1. C18H14O2Se2 (space group P-1), (001)-plane biaxial strain: +3%: r2SCAN50 calculated smallest direct gap 4.050 eV